First-principles data

Compound  Space group  System  Theory  Computed band-gap energy [eV]
La$_3$GaO$_6$  Cmc2$_1$  start: r²SCAN  GW (G0W0@r2SCAN)  6.12
Cs$_{16}$LiCu$_{15}$Se$_{16}$  C2/m  -  HSEsol  2.46